At the DD-r²SCANH level, C7H6ClN3O4S2 (P1, no. 1) (+1% biaxial strain in the (001) plane) shows a calculated bandgap energy of 6.22 eV. At the r2SCAN level, LiCoC4O4 (P-43m, no. 215) (at 4 GPa) shows a calculated bandgap energy of 4.50 eV. According to PBEsol, Au4Si3Sb (I4/mmm, no. 139) has a ΔHf of 0.10 eV per atom. At the PBEsol level, Sc4AgZn2In (R-3m, no. 166) shows an average volume per atom of 19.4 Å^3/atom. At the GW (G₀W₀@r²SCAN) level, Al4BPAs4 (Imm2, no. 44) (on the lattice of Ga4BPAs4) shows a calculated minimum direct energy gap of 1.498 eV. According to r²SCAN+rVV10, C10H6In2F4N4 (C2/m, no. 12) (remark: doubtful: it includes the strain energy of another functional's geometry) has a ΔHf of -0.31 eV per atom. According to r2SCAN, Mn5In (Cmmm, no. 65) (-2% uniaxial strain along [010]) (remark: doubtful: it relaxed to a cell whose proportions differ from the given one's by over 8%) has a net magnetization of 3.10 μB/atom. According to PBEsol, Ni2AuIn4 (R-3m, no. 166) has a ΔHf of -0.14 eV per atom.